Computed values

At the r2SCAN meta-GGA level, SrMgCoF6 (P-31c) shows a net spin moment of 0.3 μB/atom.

According to GGA-PBE, NbV4Cu4P4 (I4/m) has a net spin moment of 0.0 μB/atom.